Compound  Case  Functional  Remark  Quadrupole coupling C_Q of ¹⁷O [MHz]
InGaZnO$_4$ (amorphous, low density, 4.75 g/cm³)  O atom (bonded to 3 In; 3.28 Å from the defect) at an O vacancy holding one H (charge -1; as H on metal; the missing O was bonded to 2 In and 1 Ga; nearest metals Ga at 1.7 Å, In at 2.6 Å, Ga at 3.2 Å, Zn at 3.3 Å and In at 3.5 Å)  LAK on r²SCAN geometries  such values missed their lab check; a learned potential made the glass; it may ionize in a larger cell; metals trap two of the electrons, and in HSE06 such forms are almost never as stable as charge +1  3.58